Calculations on Pb7Sn3 (space group C2/m, No. 12) (+1% biaxial strain in the (001) plane) with PET-OMAD-S (machine-learned potential) yield a volume of 29.1 Å³/atom.